formula; space group; functional; resistivity–mean free path product along the worst axis [×10⁻¹⁶ Ω m²]
CaIr2Ta2; I4/mmm; r²SCAN; 19.6
Ba4InZn3; I4/mmm; r²SCAN; 22.1